Q: What does hybrid DFT (HSE06) give for NaCu2TeCl8 (P-1, #2)?
A: The calculated Eg^dir is 0.87 eV and the calculated Eg (with SOC) is 0.82 eV.